DFT results

polar orthorhombic (space group No. 29) ZrO2 co-substituted with La (6.25% of cation sites) and Y (6.25% of cation sites) plus compensating O-site vacancies (3.12% of O sites), at zero stress, single quasirandom Zr28La2Y2O62 supercell without domain walls, tensor axes: 1 long axis, 3 along P (P = 0 in fluorite) by r²SCAN (remark: not checked against measurements; the polar phase is strongly distorted) → elastic stiffness C11 313 GPa, elastic stiffness C22 370 GPa, elastic stiffness C33 371 GPa, elastic stiffness C23 131 GPa, elastic stiffness C13 104 GPa, elastic stiffness C12 133 GPa
dissociation of CH2OH into HCHO and H in the gas phase, parent molecule: hydroxymethyl radical by r²SCAN-D4//ωB97X-D3(BJ) (remark: not checked against measurements) → bond dissociation energy (BDE) at 0 K 1.42 eV